DFT results

* Cd3Zn2Se4Te (No. 8), neutral Se(Cd) (site 2 of 3), 30-site supercell: hybrid DFT (HSE06) computed maximum gap around the Fermi energy 1.034 eV, computed energy gap between occupied and unoccupied states 1.034 eV
* MgAu2Sn(110) surface (No. 225), 9.5 Å thick film: DFT (r2SCAN) E_surf 0.54 J/m²
* SrScPd2Al(100) surface (No. 119), 8.5 Å thick film: r2SCAN+D3(BJ)-ATM (remark: doubtful) density of states N(E) averaged over approximately E_F ± 0.2 eV 0.721 states/eV per atom
* CaCoS2O8 (No. 12), neutral V(O) (site 2 of 3), 36-site supercell: DFT (PBEsol) net spin magnetization integrated over the cell 9 μB, largest on-site spin moment 2.538 μB
* Rh3S8 (No. 148), P(S) (4-fold site), 1 of 24 replaced: DFT-LDA (remark: doubtful: it includes the strain energy of another functional's geometry) substitutional energy -0.87 eV
* Nb6Cu7(10-11) surface (No. 166), 12.6 Å thick film: DFT (r2SCAN) density of states N(E) averaged over approximately E_F ± 0.2 eV 0.903 states/eV per atom
* Ir4Rh5(110) surface (No. 139), 11.4 Å thick film: DFT-LDA WF 5.53 eV
* IrAu2Zn5 (No. 12), neutral Ir(Zn) (next to 4 Ir and 8 Zn), 32-site supercell: DFT (r2SCAN) density of states N(E) averaged over approximately E_F ± 0.4 eV 0.257 states/eV per atom